HSE06 gives BaHfS<sub>3</sub> (barium hafnium sulfide) in R-3c, No. 167 a computed band-gap energy of 2.0 eV.